Computed values

r2SCAN predicts that Ag6InSi in P4/mmm, No. 123 ((001)-plane biaxial strain: +1%) has an out-of-plane strain ε⊥ for the (001) orientation of -1.368 %. PBEsol predicts that BaSrNbTiO6 in P4mm, No. 99 ((001)-plane biaxial strain: -1.2%) has an out-of-plane strain ε⊥ for the (001) orientation of 0.727 %. LDA predicts that gamma-Nb4N3 in I4/mmm (-2.4% biaxial strain in the (001) plane) has an out-of-plane strain ε⊥ for the (001) orientation of 1.084 %. PBE predicts that Sr2HfZrO6 in I4/m, No. 87 ((001)-plane biaxial strain: -1.5%) has an out-of-plane strain ε⊥ for the (001) orientation of 0.821 %. PBEsol predicts that HfZr3O8 in P-4m2 (+0.75% biaxial strain in the (001) plane) has an out-of-plane strain ε⊥ for the (001) orientation of -0.303 %. PBE gives tetragonal lanthanum oxide chloride in P4/nmm, No. 129 ((001)-plane biaxial strain: -1.5%) an out-of-plane strain ε⊥ for the (001) orientation of 2.048 %. PBEsol gives Ni6GeSi in P4/mmm, No. 123 ((001)-plane biaxial strain: -2%) an out-of-plane strain ε⊥ for the (001) orientation of 2.085 %. PBE predicts that NaCrN2 in I-42d, No. 122 ((001)-plane biaxial strain: -0.8%) has an out-of-plane strain ε⊥ for the (001) orientation of 0.952 %.